According to DFT-HSE06, ZnHgS2 (P-4m2) (+1.5% uniaxial strain along [100]) has a calculated band gap of 1.62 eV.
At the WC level, Ca2BiCl (P3m1) shows a calculated band gap of 0.97 eV.
At the DFT-PBEsol level, orthorhombic In₃NPAs (Imm2) (under +2.25% shear between [010] and [001]) shows a calculated band gap of 0.00 eV.
According to PBE0@PBE, trigonal WMo₃SeTe₇ (P3m1) ((0001) plane strained biaxially by -0.75%) has a calculated band gap of 1.64 eV.
At the DFT (LDA) level, AlB2N3 (Cm) (+2.4% biaxial strain in the (001) plane) shows a calculated band gap of 2.85 eV.
At the rev-vdW-DF2 level, SnMoS2Se2 (P2/m) shows a calculated band gap of 0.00 eV.
At the DFT-PBEsol level, hexagonal Ba₃SrNb₂O₉ (P6₃/mmc) (uniaxial strain ∥ [11̄00]: -1.5%) shows a calculated band gap of 3.46 eV.
According to HSE03, a sheet of bismuth telluride (biaxially strained in plane by -1%) (remark: doubtful: the k-points may have missed a band edge, or a crossing of bands) has a calculated band gap of 1.49 eV.